{"formula": "IrTa3Zr2", "sg": "No. 194", "xc": "GGA-PBEsol", "bulk modulus B_0 [GPa]": 191}
{"formula": "CaPb2Br6", "case": "Se substituting for Br (next to 3 Pb) in a sheet, 1 in 18", "xc": "HSE", "IP [eV]": 7.28}
{"formula": "TaFeCaO5", "sg": "No. 15", "case": "neutral Fe-on-Ca antisite (FeCa), calculated in a cell of 32 atoms", "xc": "r²SCAN", "energy at which optical absorption first reaches 10 per micrometre [eV]": 3.173, "reflectivity R(λ = 589 nm) [%]": 16.05, "index of refraction n for 589 nm light": 2.337, "imaginary refractive index (589 nm)": 0.023, "index of refraction n for 193 nm light": 1.865, "imaginary refractive index (193 nm)": 1.142}
{"formula": "Al2AuNb", "sg": "No. 123", "case": "neutral Al monovacancy (VAl), calculated in a cell of 32 atoms", "xc": "r2SCAN+SOC", "electronic DOS in a window of about ±0.4 eV centered on the Fermi energy [states/eV per atom]": 0.395}
{"formula": "Cr8V", "sg": "No. 139", "xc": "r²SCAN", "cell volume per atom [Å³ per atom]": 11.5}
{"formula": "(10-10)-oriented AlCu2Ba surface", "sg": "No. 194", "case": "3.7-Å-thick slab", "xc": "HSEsol", "remark": "doubtful", "electronic DOS in a window of about ±0.2 eV centered on the Fermi energy [states/eV per atom]": 0.707}
{"formula": "OsOBr2", "sg": "No. 71", "xc": "LDA", "electronic DOS in a window of about ±0.4 eV centered on the Fermi energy [states/eV per atom]": 0.269}
{"formula": "Mo6W3NbTa2", "sg": "No. 71", "xc": "r²SCAN", "unit-cell parameter a [Å]": 4.508, "cell length b [Å]": 6.370, "cell parameter along the c axis [Å]": 13.51, "mass per unit volume [g cm⁻³]": 13.54, "mean nearest-neighbour distance [Å]": 2.755, "separation of the closest pair of atoms [Å]": 2.752}
{"formula": "ordered PtSe1.4Te0.6", "sg": "No. 1", "xc": "HSE06+D3(BJ)", "electronic DOS in a window of about ±0.4 eV centered on the Fermi energy [states/eV per atom]": 0.211}
{"formula": "(110)-oriented Ag2AuMg3 surface", "sg": "No. 123", "case": "9.3-Å-thick slab", "xc": "PET-OMAD-S (machine-learned potential)", "specific surface energy [J m-2]": 0.89}
{"formula": "(110)-oriented ordered In0.5Ga0.5Sb surface", "sg": "No. 26", "case": "11.6-Å-thick slab", "xc": "HISS", "theoretical energy band gap [eV]": 1.27, "observed": "bulk In0.5Ga0.5Sb (alloy, F-43m): band gap = 0.34 eV"}
{"formula": "Sr6AlInO2", "sg": "Fm-3m", "xc": "GGA-PBEsol", "ΔE_f [eV atom⁻¹]": -1.27}